monoclinic HfO2 (P21/c), Ce_Hf by r2SCAN with HSE06 band edges (remark: such peaks were too low in GaN; not checked against measurements) → emission peak energy for radiative hole capture in charge state -1 2.82 eV
orthorhombic Y3Pd2Si3 (Cmcm), r²SCAN geometry, a < b < c setting by hybrid DFT (HSE06) → ⟨vF⟩ 5.30 ×10⁵ m/s